First-principles data

1. orthorhombic NbTi2ScO7 [#63]: PBEsol enthalpy of formation -2.95 eV per atom
2. monoclinic AlNbO4 [C2/m], +1.5% uniaxial strain along [010], other dimensions held: GW (G0W0 from HSE06) computed band-gap energy 6.13 eV
3. tetragonal PbS [#139]: r²SCAN+rVV10 mass per unit volume 7.558 g/cm^3, avg. NN distance r_NN 2.970 Å, lattice constant a 4.201 Å, unit-cell edge length c 5.959 Å, avg. NN distance at the S site (3 neighbors) 2.970 Å [experiment: PbS (phase not stated): density 7500 kg/m³ (cubic)]
4. NaTlAu2I4 [I222]: r²SCAN (remark: doubtful) electron band mass 1.20 m_0
5. rhombohedral Sn2LiNaCl6 [#146]: LDA (remark: doubtful: it includes the strain energy of another functional's geometry) enthalpy of formation -1.48 eV per atom
6. orthorhombic CdPbSe2 [#59], on the lattice of PbZnSe2: r²SCAN+rVV10 modulus of rigidity (Hill average) 18.62 GPa, Hill Young's modulus E_H 49.12 GPa, ν_H 0.319, speed of sound (longitudinal, polycrystalline) 3.089 km/s, transverse wave speed c_T in a polycrystalline solid 1.592 km/s
7. trigonal Al3YB2N6 [#156], at 10 GPa: r²SCAN lattice constant a 2.988 Å, unit-cell edge length c 14.81 Å, mass per unit volume 3.996 g/cm^3, avg. NN distance r_NN 1.732 Å, avg. NN distance at the Y site (4 neighbors) 2.115 Å
8. hexagonal MoZrN2 [#174]: PET-OMat-S (machine-learned potential) (remark: without LO-TO splitting) top zone-centre optical mode 645 cm^-1
9. CdH2F4 [Fddd]: PBEsol bulk elastic modulus 71 GPa
10. triclinic PbSn3Au2Sr3 [#1], P1 order with 50% unlike pairs: PET-OMAD-S (machine-learned potential) volume per atom 28.2 Å³ per atom
11. trigonal Sn2Cu2YBa [#164], on the lattice of BaYCu2Pb2: r²SCAN N(E) within ~0.2 eV of E_F 0.418 states/eV per atom
12. monoclinic Ga2Rb2As2O [#12], on the lattice of Rb2In2As2O: revM11 lowest photon energy hν with α ≥ 10 μm⁻¹ 5.315 eV, optical reflectance for 589 nm light 12.55 %, real part of the complex refractive index at 589 nm 2.097, k at 589 nm 0.000, real part of the complex refractive index at 193 nm 2.638, k at 193 nm 0.635
13. elpasolite InNaCs2Br6: DD-RSH-CAM computed E_g (direct) 4.524 eV
14. antiperovskite Sc3InN [Pm-3m], -1.2% biaxial strain in the (111) plane: r²SCAN N(E) within ~0.2 eV of E_F 0.468 states/eV per atom, strain energy E_s 4.554 meV atom⁻¹, mean in-plane stress σ_∥ (positive = tensile) -3.312 GPa
15. monoclinic C10H4Cl4N2O2 [#15], at 6 GPa: r²SCAN+D3(BJ) distance from C to its farthest first-shell neighbor 1.457 Å, ΔV/V -20.23 %
16. NaFeAlH6 [P312], +1.5% biaxial strain in the (0001) plane, other dimensions held: HSE06 computed E_g (direct) 3.484 eV, strain energy E_s 2.112 meV atom⁻¹, mean in-plane stress σ_∥ (positive = tensile) 2.637 GPa